Calculated properties

* cobalt (Co) (No. 225), isolated [110] wire in vacuum, 0.61 nm in diameter,, 7 atoms/cell, 300 K, I ∥ wire axis: PBEsol (remark: not checked against measurements; a lower magnetic state may have been missed) ballistic conductance 7.84 G₀, ballistic electrical conductance divided by cross-section area 2.05 ×10¹⁵ S/m², ballistic conductance per unit area normalised by its bulk value 1.23, fraction of bulk conductivity at the same constant scattering time 1.10, percentage of ballistic conductance carried by majority-spin electrons 37 %
* tantalum arsenide (TaAs) (No. 109), isolated [110] wire in vacuum, 0.43 nm in diameter,, 4 atoms/cell, cell formula Ta2As2, 300 K, I ∥ wire axis: r²SCAN (remark: not checked against measurements; magnetic here, unlike the bulk, perhaps spuriously) conductance in the ballistic limit (Fermi energy shifted by -0.2 eV) 1.50 G₀, conductance in the ballistic limit (Fermi energy shifted by -0.1 eV) 1.50 G₀, conductance in the ballistic limit (Fermi energy shifted by +0.1 eV) 1.86 G₀, conductance in the ballistic limit (Fermi energy shifted by +0.2 eV) 2.00 G₀
* titanium nitride (TiN) (No. 225), isolated [111] wire in vacuum, 0.63 nm in diameter,, 24 atoms/cell, cell formula Ti12N12, 300 K, I ∥ wire axis: PBEsol on rescaled r²SCAN geometries (remark: not checked against measurements) ballistic conductance 2.64 G₀, ballistic electrical conductance divided by cross-section area 0.667 ×10¹⁵ S/m², ballistic conductance per unit area normalised by its bulk value 0.501, fraction of bulk conductivity at the same constant scattering time 0.193, percentage of ballistic conductance carried by majority-spin electrons 62 %
* rhodium silicide (RhSi) (No. 198), isolated [100] wire in vacuum, 0.59 nm in diameter,, 10 atoms/cell, cell formula Rh5Si5, 300 K, I ∥ wire axis: PBEsol + non-self-consistent spin-orbit coupling on rescaled r²SCAN geometries (remark: not checked against measurements; partly reconstructed from the ideal cut) conductance in the ballistic limit (Fermi energy shifted by -0.2 eV) 1.33 G₀, conductance in the ballistic limit (Fermi energy shifted by -0.1 eV) 1.01 G₀, conductance in the ballistic limit (Fermi energy shifted by +0.1 eV) 1.00 G₀, conductance in the ballistic limit (Fermi energy shifted by +0.2 eV) 1.01 G₀